Simulation summary

Mg$_{4}$GaPb$_{5}$ [P4/mmm, no. 123], using the Mg$_{4}$GaSn$_{5}$ cell parameters by optB88-vdW → DOS near E$_{F}$ (about ±0.2 eV) 0.390 states/eV per atom
Zn$_{2}$Sc$_{2}$S$_{2}$Se$_{3}$ [P$\bar{3}$m1, no. 164] by HSE06+D3(BJ) → calculated energy gap 1.3 eV
TlCaSbCl$_{6}$ [P312, no. 149], using the CsCaSbCl$_{6}$ cell parameters by TASK → calculated minimum direct energy gap 4.565 eV
Ni3Cd [I4/mmm], no spin by PBEsol → calculated energy gap 0.0 eV